formula; symmetry; method; result; expt.
Be2HfF8; I-4; DFT (r2SCAN); "calculated density 5.13 g cm⁻³; energy above the convex hull of competing phases 78 meV per atom; cohesive energy Ec 5.59 eV/atom"; -
Pb2Si2PoO8; C2/m, No. 12; r2SCAN+rVV10; "calculated density 7.75 g cm⁻³; cohesive energy Ec 5.22 eV/atom"; -
Rb2SnCl4; C2/m; r2SCAN+rVV10; "calculated density 3.34 g cm⁻³; energy above the convex hull of competing phases 43 meV per atom; cohesive energy Ec 3.31 eV/atom"; -
RbNaBi2; P4/mmm; r2SCAN+rVV10; "calculated density 6.94 g cm⁻³; energy above the convex hull of competing phases 55 meV per atom; cohesive energy Ec 2.14 eV/atom; DOS at the Fermi level 0.34 per eV per atom"; -
AlGe2Se; P-3m1, No. 164; optB86b-vdW; "calculated density 4.30 g cm⁻³; energy above the convex hull of competing phases 16 meV per atom"; -
BaSnN2; R-3m; r2SCAN+rVV10; "calculated density 7.49 g cm⁻³; cohesive energy Ec 4.13 eV/atom"; -
CdAlBr4; P-3, No. 147; DFT (LDA); calculated density 4.42 g cm⁻³; -
AcNbO3; Imma, No. 74; DFT-PBEsol; "calculated density 9.07 g cm⁻³; DOS at the Fermi level 0.45 per eV per atom"; -
copper germanide; Cmmm, No. 65; DFT (r2SCAN); "calculated density 8.35 g cm⁻³; energy above the convex hull of competing phases 109 meV per atom; cohesive energy Ec 3.78 eV/atom; DOS at the Fermi level 0.29 per eV per atom"; -
KYSiS4; P21; r2SCAN+rVV10; "calculated density 2.79 g cm⁻³; energy above the convex hull of competing phases -40 meV per atom; cohesive energy Ec 4.86 eV/atom"; -
CsInGeTe4; P2, No. 3; r2SCAN+rVV10; "calculated density 4.73 g cm⁻³; energy above the convex hull of competing phases 87 meV per atom; cohesive energy Ec 2.96 eV/atom"; -
CaOsH8; P422; DFT (r2SCAN); "calculated density 4.44 g cm⁻³; energy above the convex hull of competing phases 159 meV per atom; cohesive energy Ec 3.05 eV/atom"; -
BaPtAs; P213; DFT (r2SCAN); "calculated density 8.75 g cm⁻³; energy above the convex hull of competing phases -107 meV per atom; cohesive energy Ec 4.69 eV/atom; DOS at the Fermi level 0.28 per eV per atom"; -
BaAg2As2; I4/mmm, No. 139; DFT (r2SCAN); "calculated density 7.09 g cm⁻³; energy above the convex hull of competing phases 17 meV per atom; cohesive energy Ec 3.28 eV/atom; DOS at the Fermi level 0.31 per eV per atom"; -
Sb2OS2; P4/nmm; optB86b-vdW; "calculated density 5.34 g cm⁻³; energy above the convex hull of competing phases 32 meV per atom"; Sb2OS2 (kermesite, P-1): density = 4.5 g/cm³
titanium nitride fluoride; P4/nmm, No. 129; r2SCAN+rVV10; "calculated density 3.93 g cm⁻³; energy above the convex hull of competing phases 36 meV per atom; cohesive energy Ec 6.07 eV/atom"; -
PbFCl-type calcium fluorobromide; -; r2SCAN+rVV10; "calculated density 3.89 g cm⁻³; energy above the convex hull of competing phases -42 meV per atom; cohesive energy Ec 4.86 eV/atom"; -
CaSb2S3I2; C2/m, No. 12; r2SCAN+rVV10; "calculated density 4.16 g cm⁻³; energy above the convex hull of competing phases 56 meV per atom; cohesive energy Ec 3.34 eV/atom"; -
CsScV2O7; R3m; DFT (r2SCAN); "calculated density 3.25 g cm⁻³; energy above the convex hull of competing phases -14 meV per atom; cohesive energy Ec 5.97 eV/atom"; -
NaN3; I4/mcm; DFT (r2SCAN); "calculated density 2.17 g cm⁻³; energy above the convex hull of competing phases 21 meV per atom; cohesive energy Ec 3.97 eV/atom"; NaN3 (F5_1, trigonal, R-3m): density = 1.846 g/cm³
elpasolite CLYC; -; DFT (r2SCAN); "calculated density 3.30 g cm⁻³; cohesive energy Ec 3.95 eV/atom"; density = 3.31 g/cm³
Ca3PbSn2; P4/mmm; DFT (r2SCAN); "calculated density 5.52 g cm⁻³; energy above the convex hull of competing phases 43 meV per atom; cohesive energy Ec 3.27 eV/atom; DOS at the Fermi level 0.31 per eV per atom"; -
LiVO2; I41/amd, No. 141; r2SCAN+U; "calculated density 4.25 g cm⁻³; energy above the convex hull of competing phases 20 meV per atom"; LiVO2 (R-3m): density = 4.4 g/cm³
MgPt5As; P4/mmm, No. 123; DFT (r2SCAN); "calculated density 16.07 g cm⁻³; energy above the convex hull of competing phases -24 meV per atom; cohesive energy Ec 5.24 eV/atom; DOS at the Fermi level 0.39 per eV per atom"; -
NaYPd2; Fm-3m, No. 225; DFT (r2SCAN); "calculated density 6.85 g cm⁻³; cohesive energy Ec 3.86 eV/atom; DOS at the Fermi level 0.362 per eV per atom"; -
ScZn3; P63/mmc; r2SCAN+rVV10; "calculated density 6.31 g cm⁻³; energy above the convex hull of competing phases 29 meV per atom; cohesive energy Ec 2.65 eV/atom; DOS at the Fermi level 0.41 per eV per atom"; -
RuAsTe; P21/c, No. 14; DFT (r2SCAN); "calculated density 8.43 g cm⁻³; energy above the convex hull of competing phases -50 meV per atom; cohesive energy Ec 4.29 eV/atom"; density = 8.58 g/cm³ (arsenopyrite type, 298 K, X-ray density)
LaAcF6; Fm-3m, No. 225; DFT (r2SCAN); "calculated density 7.71 g cm⁻³; cohesive energy Ec 5.83 eV/atom"; -
delafossite copper tantalum nitride; -; DFT (r2SCAN); "calculated density 9.15 g cm⁻³; energy above the convex hull of competing phases 149 meV per atom; cohesive energy Ec 6.06 eV/atom"; -
WMnB2; Amm2, No. 38; DFT (r2SCAN); "calculated density 11.30 g cm⁻³; energy above the convex hull of competing phases -11 meV per atom; cohesive energy Ec 6.33 eV/atom; DOS at the Fermi level 0.20 per eV per atom"; -
Ta3Mo2Rh3Si4; Pm, No. 6; DFT (r2SCAN); "calculated density 10.95 g cm⁻³; energy above the convex hull of competing phases 88 meV per atom; cohesive energy Ec 6.52 eV/atom; DOS at the Fermi level 0.37 per eV per atom"; -
monoclinic titanium niobium oxide; -; DFT (r2SCAN); "calculated density 4.29 g cm⁻³; cohesive energy Ec 6.74 eV/atom"; density = 4.34 g/cm³ (monoclinic)